Computed values

Ga2Al2BaO7 (P6_3/m, No. 176) by DFT (LDA) (remark: doubtful: it includes the strain energy of another functional's geometry) => ΔH_mix relative to BaGa4O7 (P63/m) and BaAl4O7 (P63/m) 24.63 meV atom⁻¹
Ga3AlBaO7 (P6_3, No. 173) by TPSS (remark: doubtful: it includes the strain energy of another functional's geometry) => ΔH_mix relative to BaGa4O7 (P63/m) and BaAl4O7 (P63/m) -6.734 meV atom⁻¹